MnCo2InN in No. 123, under uniaxial strain of -1.6% in the [001] direction | MACE-MPA-0 (machine-learned potential) | energy relative to the unstrained cell 2.250 meV/atom | uniaxial stress, positive in tension -3.773 GPa
Hf3ZrNi4Ga2Sb2 in No. 5, under uniaxial strain of +1.2% in the [001] direction | DFT (PBEsol) | energy relative to the unstrained cell 1.605 meV/atom | uniaxial stress, positive in tension 2.532 GPa
FePt6Ni in P4/mmm, +2% biaxial strain in the (001) plane, other dimensions held | SevenNet-l3i5 (machine-learned potential) | energy relative to the unstrained cell 17.92 meV/atom | mean in-plane stress, positive in tension 9.300 GPa
GaAl5P4As2 in No. 8, ε_biax = -1% in the (001) plane | PET-OMAD-S+D3(BJ) (machine-learned potential) | energy relative to the unstrained cell 1.733 meV/atom | mean in-plane stress, positive in tension -1.375 GPa
HfNb3O8 in No. 166, ε_biax = +2% in the (0001) plane | PET-OMAD-S (machine-learned potential) | energy relative to the unstrained cell 7.750 meV/atom | mean in-plane stress, positive in tension 5.838 GPa
In3Ga4SbAs6 in R3m, -2% biaxial strain in the (0001) plane | DFT (PBEsol) | energy relative to the unstrained cell 8.660 meV/atom | mean in-plane stress, positive in tension -2.694 GPa
In4AlP4As in No. 160, ε_biax = -1% in the (11-20) plane | GFN1-xTB (tight binding) | energy relative to the unstrained cell 1.692 meV/atom | mean in-plane stress, positive in tension -1.060 GPa
AgPtAu6 in No. 139, ε_biax = +2.25% in the (110) plane | PET-OMat-S (machine-learned potential) | energy relative to the unstrained cell 3.398 meV/atom | mean in-plane stress, positive in tension 1.542 GPa
HfZr3N4 in No. 12, under uniaxial strain of -1.5% in the [100] direction | SevenNet-l3i5 (machine-learned potential) | energy relative to the unstrained cell 2.185 meV/atom | uniaxial stress, positive in tension -3.836 GPa
Ir5Au in No. 65, ε_biax = +2% in the (100) plane | CHGNet 0.3.0 (machine-learned potential) | energy relative to the unstrained cell 6.552 meV/atom | mean in-plane stress, positive in tension 3.198 GPa
TiPt8 in No. 139, under uniaxial strain of -2% in the [110] direction | GFN1-xTB (tight binding) | energy relative to the unstrained cell 1.407 meV/atom | uniaxial stress, positive in tension -1.367 GPa
In2BiS4 in No. 74, ε = +4.5% along [010], all other strain components zero | DFT (PBEsol) | energy relative to the unstrained cell 10.70 meV/atom | uniaxial stress, positive in tension 3.138 GPa
HZO in No. 88, ε_biax = -1% in the (001) plane | DFT (PBEsol) | energy relative to the unstrained cell 4.401 meV/atom | mean in-plane stress, positive in tension -6.113 GPa
SC16 gallium arsenide, under uniaxial strain of +1% in the [110] direction | MACE-MPA-0 (machine-learned potential) | energy relative to the unstrained cell 0.545 meV/atom | uniaxial stress, positive in tension 0.793 GPa
ZrO2 in Pca21, -3% biaxial strain in the (010) plane | DFT (r2SCAN) | energy relative to the unstrained cell 26.67 meV/atom | mean in-plane stress, positive in tension -12.29 GPa
In2B2PAs3 in Cm, -0.75% biaxial strain in the (010) plane | DFT (r2SCAN) | energy relative to the unstrained cell 1.395 meV/atom | mean in-plane stress, positive in tension -1.456 GPa
WTeO6 in No. 65, ε_biax = -0.8% in the (100) plane | PET-MAD-S 1.6 (machine-learned potential) | energy relative to the unstrained cell 3.041 meV/atom | mean in-plane stress, positive in tension -4.097 GPa
Ba3Sc2Cu2O5S2 in No. 139, ε_biax = +1% in the (110) plane | MACE-MPA-0 (machine-learned potential) | energy relative to the unstrained cell 1.612 meV/atom | mean in-plane stress, positive in tension 1.507 GPa
Ta5Pd2 in No. 139, under uniaxial strain of +2.4% in the [100] direction | DFT (PBEsol) (remark: doubtful) | energy relative to the unstrained cell 4.532 meV/atom
Ga3AlSe3S in No. 156, ε_biax = +0.75% in the (0001) plane | PET-MAD-S 1.6+D3(BJ) (machine-learned potential) | energy relative to the unstrained cell 1.051 meV/atom | mean in-plane stress, positive in tension 0.931 GPa
Ni3In4Sn in No. 99, ε = +2.25% along [110], all other strain components zero | DFT (r2SCAN) | energy relative to the unstrained cell 3.337 meV/atom | uniaxial stress, positive in tension 2.596 GPa
TiSe5 in No. 63, ε_biax = +2.4% in the (010) plane | r2SCAN+rVV10 | energy relative to the unstrained cell 10.91 meV/atom | mean in-plane stress, positive in tension 2.957 GPa
zinc-blende CdSe in F-43m, +2.4% biaxial strain in the (110) plane | bond-order (force field) | energy relative to the unstrained cell 8.597 meV/atom | mean in-plane stress, positive in tension 2.065 GPa
FeCu12In3 in No. 123, ε = +4.5% along [100], all other strain components zero | SevenNet-l3i5 (machine-learned potential) | energy relative to the unstrained cell 11.65 meV/atom | uniaxial stress, positive in tension 5.839 GPa
copper indium telluride in No. 122, ε_biax = +1% in the (001) plane | DFT (PBEsol) | energy relative to the unstrained cell 1.013 meV/atom | mean in-plane stress, positive in tension 0.562 GPa
Rh7Sn3 in No. 12, under uniaxial strain of -3% in the [010] direction | MACE-MPA-0 (machine-learned potential) | energy relative to the unstrained cell 5.915 meV/atom | uniaxial stress, positive in tension -3.862 GPa
stannite-type copper zinc germanium selenide, under uniaxial strain of +1% in the [110] direction | DFT (PBEsol) | energy relative to the unstrained cell 0.486 meV/atom | uniaxial stress, positive in tension 0.746 GPa
Mg3ZnO4 in Pmmm, +2% biaxial strain in the (100) plane, other dimensions held | rigid-ion Morse (force field) | energy relative to the unstrained cell 9.202 meV/atom | mean in-plane stress, positive in tension 7.458 GPa
Pt2SnGeSe2 in P21, -4.5% biaxial strain in the (001) plane, other dimensions held | MACE-MPA-0 (machine-learned potential) | energy relative to the unstrained cell 81.48 meV/atom | mean in-plane stress, positive in tension -16.73 GPa
In4Ga2Se5S in No. 156, ε = +2.4% along [1-100], all other strain components zero | HSE06+D3 | energy relative to the unstrained cell 2.740 meV/atom | uniaxial stress, positive in tension 1.553 GPa
Pt4NiCu5 in No. 123, biaxially strained by +2% in the (001) plane, cell otherwise fixed | EAM (force field) (remark: doubtful: it relaxed to a cell whose proportions differ from the given one's by over 8%) | energy relative to the unstrained cell 10.87 meV/atom | mean in-plane stress, positive in tension 6.667 GPa
NaFeAlH6 in P312, -0.75% biaxial strain in the (0001) plane | DFT (PBEsol) | energy relative to the unstrained cell 0.765 meV/atom | mean in-plane stress, positive in tension -1.434 GPa